Q: What does r²SCAN give for LiCaN (P4/nmm)?
A: The theoretical energy band gap is 1.73 eV.

Q: What does HSE give for Ca3AlP3 (Pnma)?
A: The theoretical energy band gap is 1.53 eV.

Task: estimate the HSE result for As2PoTe2 (P21/c).
Answer: theoretical energy band gap 0.99 eV

Q: What does r²SCAN+U give for FeSbO4 (Pnc2)?
A: The theoretical energy band gap is 2.54 eV.

Task: estimate the HSE result for aragonite CaCO3 (Pnma).
Answer: theoretical energy band gap 6.22 eV

Task: estimate the r²SCAN result for NiBe9 (R3m) (no spin).
Answer: theoretical energy band gap 0.00 eV

Q: What does HSE give for Li2MgSiSe4 (I-4)?
A: The theoretical energy band gap is 3.90 eV.

Task: estimate the r²SCAN+rVV10 result for rorisite (CaClF).
Answer: theoretical energy band gap 6.25 eV

Task: estimate the HSE result for Y2AlO3Cl3 (C2/m).
Answer: theoretical energy band gap 5.16 eV

Q: What does HSE give for PbThCl3F3 (P-6)?
A: The theoretical energy band gap is 5.04 eV.

Task: estimate the HSE result for CdZnAsBr7 (P63mc).
Answer: theoretical energy band gap 1.93 eV

Task: estimate the HSE result for AgHgSBr (Pmma).
Answer: theoretical energy band gap 2.58 eV

Q: What does GGA-PBE give for LiSbF6 (P312)?
A: The theoretical energy band gap is 4.79 eV.

Task: estimate the HSE result for Sr5As3H (P63/mcm).
Answer: theoretical energy band gap 1.25 eV

Task: estimate the r²SCAN result for HBO (R32).
Answer: theoretical energy band gap 5.83 eV

Q: What does r²SCAN give for LaCeIr4P4 (P4mm)?
A: The theoretical energy band gap is 0.00 eV.

Q: What does HSE give for CsH (I4/mcm)?
A: The theoretical energy band gap is 3.08 eV.
Experimentally, CsH (Fm-3m) has a band gap of 4.4 eV (at zero pressure).

Q: What does HSE give for Ba3Pd2O4Br2 (I4/mmm)?
A: The theoretical energy band gap is 0.51 eV.

Task: estimate the HSE result for KNa2VO4 (Cmcm).
Answer: theoretical energy band gap 5.59 eV

Task: estimate the HSE result for half-Heusler ErNiSb (remark: 4f levels left out).
Answer: theoretical energy band gap 0.42 eV

Task: estimate the HSE result for Hf4Ta2O13 (P-1).
Answer: theoretical energy band gap 4.96 eV

Q: What does r²SCAN+rVV10 give for Rb2BaCaBr6 (Fm-3m)?
A: The theoretical energy band gap is 4.48 eV.

Task: estimate the r²SCAN result for CeOs5B4 (P2/m).
Answer: theoretical energy band gap 0.00 eV

Q: What does HSEsol give for SrIn2P2 (P63/mmc)?
A: The theoretical energy band gap is 1.05 eV.

Q: What does r²SCANh give for Tl2CoPdF6 (P4/mmm)?
A: The theoretical energy band gap is 2.62 eV.

Q: What does HSE give for AgFeCl3 (C2221)?
A: The theoretical energy band gap is 3.50 eV.

Task: estimate the r²SCAN+rVV10 result for VCl2·2H2O (C2/m).
Answer: theoretical energy band gap 2.63 eV

Q: What does HSEsol give for Na2ZnSnS4 (I-4)?
A: The theoretical energy band gap is 3.13 eV.
In the lab, Na2ZnSnS4 (I-4) shows a band gap of 3.1 eV (tetragonal).

Q: What does r²SCAN+rVV10 give for Ag2Mg3C9Cl8 (P-3m1)?
A: The theoretical energy band gap is 0.00 eV.

Task: estimate the GW (G₀W₀@HSE06) result for LaMg3Sb3 (R-3) (start: HSE06).
Answer: theoretical energy band gap 1.25 eV

Task: estimate the GGA-PBEsol result for Ni20Pd3B6 (Fm-3m).
Answer: theoretical energy band gap 0.00 eV

Task: estimate the r²SCAN result for AgCuB2S4 (I-4).
Answer: theoretical energy band gap 2.15 eV